According to DFT (LDA), HfZrGe2O8 [Pmm2] (remark: doubtful: it includes the strain energy of another functional's geometry) has an enthalpy of formation of -2.75 eV atom⁻¹.
According to DFT-PBE, In2GaAl5N8 [P3m1] (+0.8% biaxial strain parallel to (0001)) has a volume per atom of 12.2 A^3/atom.
At the EAM (force field) level, Au2CuAl [I-4m2] shows a G_VRH of 36.39 GPa, a polycrystalline Young's modulus (Hill) of 99.88 GPa, an elastic stiffness c11 of 156.8 GPa, an elastic stiffness c12 of 115.7 GPa, an elastic stiffness c13 of 116.8 GPa and an elastic stiffness c33 of 162.8 GPa.
According to DFT-PBE, IrVO3 [R3c] (remark: not the ground state) has a volume per atom of 10.7 A^3/atom.
At the GLLB-SC level, Sr2HfSnO6 [P4/mmm] (at 10 GPa) shows a CBM effective mass of 0.39 m0.
At the DFT-PBEsol level, In2Ga2Al3Sb7 [I-4m2] shows a harmonic average of the effective mass of holes over crystal directions of 0.072 m0.
At the DFT-PBEsol level, K3Cl2Br [I4/mmm] (+2% strain applied along the [110] axis) shows a lowest Γ-point phonon frequency excluding acoustic modes (imaginary reported as negative) of 39.36 cm⁻¹.
At the DFT-PBE level, Hf2NbCN2 [I4mm] (remark: doubtful: it includes the strain energy of another functional's geometry) shows an enthalpy of formation of -1.40 eV atom⁻¹.